PBEsol+U run on cubic copper nitride, biaxial ε∥ = +0.75%, (001) plane finished: E_strain = 1.287 meV/atom, mean in-plane normal stress in the tension-positive convention = 2.173 GPa